With GGA-PBEsol, we obtain for K2Bi4S7 (C2/c) an electron effective mass of 1.04 m_e.
With GGA-PBEsol, we obtain for ordered Cd0.2Zn0.8Se (I-4m2) (-3% biaxial strain in the (100) plane, other dimensions held) an electron effective mass of 0.09 m_e.
With GGA-PBE, we obtain for CaIn2Se4 (Aem2) an electron effective mass of 0.20 m_e.
Calculations on magnesium germanium nitride (MgGeN2) (P3m1) with r²SCAN yield an electron effective mass of 0.16 m_e.
With GGA-PBEsol, we obtain for Pb2GeS2Se (P3m1) an electron effective mass of 0.21 m_e.
Calculations on K2LiVS4 (Fddd) with TPSS yield an electron effective mass of 1.76 m_e.
Calculations on cubic BaCl2 (Fm-3m) (+1% uniaxial strain along [001]) with GLLB-SC (remark: doubtful) yield an electron effective mass of 0.90 m_e.
Calculations on KMgYN2 (P-4m2) (at 3 GPa) with GGA-PBEsol yield an electron effective mass of 0.33 m_e.
Calculations on Cs2LiIrC6N6 (Fm-3m) (+3.6% biaxial strain in the (001) plane, other dimensions held) with GGA-PBEsol yield an electron effective mass of 0.59 m_e.
With revTPSS, we obtain for CuAu-ordered GaP0.5As0.5 (P-4m2) (remark: doubtful) an electron effective mass of 0.09 m_e.
Calculations on CsCl-type caesium bromide with optB86b-vdW yield an electron effective mass of 0.30 m_e.
Calculations on CsPbClI2 (Pmmm) with GGA-PBEsol yield an electron effective mass of 0.77 m_e.
Calculations on CsLuHf2O6 (Amm2) (at 1.5 GPa) with GGA-PBEsol (remark: doubtful) yield an electron effective mass of 0.92 m_e.
Calculations on NaLaSn2O6 (P4/mmm) with GGA-PBE yield an electron effective mass of 0.21 m_e.
With GGA-PBEsol, we obtain for RbSbO2 (C2/c) an electron effective mass of 1.05 m_e.
Calculations on BaPbSn2O6 (P4/mmm) (at 15 GPa) with GGA-PBEsol yield an electron effective mass of 0.27 m_e.
Calculations on YScAlN3 (I4mm) with GGA-PBE yield an electron effective mass of 0.23 m_e.
Calculations on TaNb2VO10 (Pm) (-1% uniaxial strain along [010]) with PBEsol+U (remark: doubtful: the differences between the cells may be largely numerical noise or rounding) yield an electron effective mass of 1.46 m_e.
With GGA-PBE, we obtain for NaNbO3 (Amm2) (-1% uniaxial strain along [010]) an electron effective mass of 0.49 m_e.
Calculations on lead metaantimonate (PbSb2O6) (R3) with GGA-PBE yield an electron effective mass of 2.03 m_e.
With GGA-PBE, we obtain for In2GaAlN4 (Pm) an electron effective mass of 0.09 m_e.
With GGA-PBE, we obtain for CDA (CsH2AsO4) (P21/m) (-0.5% uniaxial strain along [100]) an electron effective mass of 0.56 m_e.
Calculations on zirconium(IV) bromide (ZrBr4) (P2/c) (+3% biaxial strain in the (001) plane) with rev-vdW-DF2 (remark: doubtful: the k-points may have missed a band edge, or a crossing of bands) yield an electron effective mass of 3.18 m_e.
With GGA-PBEsol, we obtain for HfSi2O6 (C222) an electron effective mass of 0.57 m_e.